First-principles data

Task: estimate the vdW-DF result for the (100) surface of SrCa2Ga2 (I4/mmm) (9.7 Å film) (remark: doubtful: it includes the strain energy of another functional's geometry).
Answer: surface energy 0.7 J/m²

Task: estimate the PET-MAD-S 1.6 (machine-learned potential) result for the GaInAsSb(110) surface (P222$_1$) (film thickness 8.6 Å).
Answer: surface energy 0.5 J/m²

Q: What does SevenNet-0 (machine-learned potential) give for the Ni$_2$CoTi$_2$Si$_4$(11$\bar{2}$0) surface (P3m1) (film thickness 3.8 Å)?
A: The surface energy is 1.5 J/m².

Q: What does GGA-PBEsol give for the (010) facet of Ag$_3$O$_4$ (silver(II,III) oxide) (P2$_1$/c) (film thickness 13.8 Å)?
A: The surface energy is 1.1 J/m².